We ran LDA on r²SCAN+rVV10 geometries on a vacuum-separated Hf$_{0.5}$Zr$_{0.5}$O$_{2}$ ($\bar{1}$11) slab containing 6 cation layers and constructed from the monoclinic structure (space group P21/c) (Hf and Zr in alternate planes, with 2 H2O taken up on each face, doped with 1 Si for Hf per 44 Å² cell, dopants in the outermost cation layer at the face with the higher vacuum level before doping) (remark: not checked against measurements; includes a lasting rearrangement of the host) and found that its solution energy with α-cristobalite consumed and monoclinic HfO$_{2}$ released is 0.348 eV per Si. We ran r²SCAN on r²SCAN+rVV10 geometries on a vacuum-separated ZrO$_{2}$ (111) slab containing 6 cation layers and constructed from the monoclinic structure (space group P21/c) (no adsorbates, 1 Si_Zr per 49 Å² supercell, dopants in the second cation plane) (remark: not checked against measurements) and found that its solution energy with α-cristobalite consumed and monoclinic ZrO$_{2}$ released is 1.589 eV per Si and its Δ(E$_{vac}$,near − E$_{vac}$,far) on doping (faces near to and far from the dopants) is -0.02 eV. When an unsupported 6-cation-layer slab model of the rutile (P42/mnm) TiO$_{2}$ (110) surface (2×1 lateral cell (38 Å²), no adsorbates, 1 substitutional Si at Ti sites, dopants in cation layer 1 from the surface) is calculated with LDA on r²SCAN+rVV10 geometries (remark: not checked against measurements), the solution energy (taking up α-cristobalite and giving off rutile TiO2) is 0.766 eV per Si and the Δ(E$_{vac}$,near − E$_{vac}$,far) on doping (faces near to and far from the dopants) is 0.09 eV. We ran PBEsol on r²SCAN+rVV10 geometries on a vacuum-separated HfO$_{2}$ (111) slab containing 6 cation layers and constructed from the monoclinic structure (space group P21/c) (bare, 1 Si_Hf per 49 Å² cell, dopants in the surface cation layer) (remark: not checked against measurements) and found that its solution energy with α-cristobalite consumed and monoclinic HfO$_{2}$ released is 0.397 eV per Si and its Δ(E$_{vac}$,near − E$_{vac}$,far) on doping (faces near to and far from the dopants) is 0.31 eV.